Computed values

Calculations on δ-AuSn (P63/mmc) (r2SCAN structure) with LAK + Boltzmann transport with a constant mean free path (remark: the same calculation in r2SCAN missed its lab check) yield an ordinary Hall effect (OHE) coefficient in a weak a-axis magnetic field at 295 K (negative for electrons) of -1.23 ×10⁻¹⁰ m³/C, an ordinary Hall coefficient R0 in the low-field limit (T = 295 K, H ∥ c, negative for electrons) of -2.22 ×10⁻¹⁰ m³/C and a direction-averaged initial slope dρ_H/dB of the ordinary Hall resistivity at 295 K (negative if electron-like) of -1.56 ×10⁻¹⁰ m³/C. Calculations on gaseous TaF2Cl3 (name: trichlorodifluorotantalum) with ωB97M-V//ωB97X-D3(BJ) (remark: not checked against measurements) yield a vertical ionization potential of 12.46 eV, an adiabatic ionization energy of 10.72 eV, a vertical electron affinity EA_v of 1.62 eV, an EA_adiab of 2.44 eV and a vertical detachment energy of the anion of 2.93 eV.